DFT results

Q: What does HISS give for V_O with added H near the a-SiO2/a-InGaZnO4 interface (a-InGaZnO4 side of interface 1, d = 6.4 Å) (remark: one site in one model; one charge is only metastable; the glass itself may hold the carrier; the passivant doesn't stay bonded at the defect; includes a wider rearrangement of the stack; an unsure charge correction; the same calculation in HSE06 missed its lab check)?
A: The Fermi level above the amorphous InGaZnO4 VBM at which charge states +3 and +1 have equal formation energy is 3.62 eV.

Q: What does HSE06 give for an O vacancy near the interface of amorphous Al2O3 on amorphous InGaZnO4 (0.4 Å into the amorphous Al2O3 from interface 2, at a site bonded to 2 Al + 2 In) (remark: one site in one model; a metastable level; this method missed its lab check)?
A: The Fermi level above the amorphous InGaZnO4 VBM at which charge states +1 and 0 have equal formation energy is 2.49 eV, the conduction band minimum of amorphous InGaZnO4 minus the (+1/0) charge transition level is 0.13 eV, the Fermi level above the amorphous Al2O3 VBM at which charge states +1 and 0 have equal formation energy is 2.35 eV and the conduction band minimum of amorphous Al2O3 minus the (+1/0) charge transition level is 3.09 eV.